[DFT (r2SCAN)] rhombohedral ScBiS3 (R3c), biaxial ε_∥ = +1%, (0001) plane: mean atomic volume = 24.3 A^3/atom
[HSE06+D3] monoclinic POF (P21), under uniaxial strain of +2.4% in the [001] direction: calculated energy band gap = 5.38 eV
[N12] tetragonal TaV7 (I4/mmm), at 12 GPa: D(E) averaged from about 0.2 eV below to about 0.2 eV above E_F = 1.698 states/eV per atom
[DFT-PBEsol] hexagonal PuGaSn (P6/mmm): spectral reflectance at 589 nm = 62.25 %, index of refraction at 589 nm = 3.631, k at 589 nm = 4.126, index of refraction at 193 nm = 0.880, k at 193 nm = 2.420